DFT results

## Co(CH<sub>2</sub>CHCH<sub>2</sub>)(CO)<sub>3</sub> on Al/Co-terminated CoAl(110)
detailed balance with unit sticking on r²SCAN+rVV10//rev-vdW-DF2 results
remark: the same calculation in rev-vdW-DF2 missed its lab check on binding energies; the slab's lower magnetic state isn't used
log10 of the desorption rate constant in s⁻¹ (200 °C): 9.1
log10 of the desorption rate constant in s⁻¹ (300 °C): 10.7
log10 of the desorption rate constant in s⁻¹ (400 °C): 11.7

## gas-phase electron-impact dissociative ionization e + PCl<sub>5</sub> → PCl<sub>4</sub>⁺ + Cl + 2e
ωB97M-V//ωB97X-D3(BJ) results
remark: not checked against measurements
thermochemical threshold energy at 0 K: 9.22 eV